Within HSE06, a F substitutional on O (F_O) in alpha-quartz GeO2 is found to have a distance from the F atom to its nearest neighbour, Ge (charge +1) of 1.87 Å, a displacement of the F atom from the lattice site (charge +1) of 0.17 Å, a distance from the F atom to its nearest neighbour, Ge (charge -1) of 1.87 Å and a displacement of the F atom from the lattice site (charge -1) of 1.44 Å. Within rev-vdW-DF2, the fragmentation of adsorbed SiIOCH3 into CH3O and SiI adspecies on Si-terminated NbSi2(10-12) (remark: not checked against measurements; the surface itself rearranges; a pose with a barely broken bond is lower) is found to have a reaction energy (each species adsorbed separately) of -0.71 eV.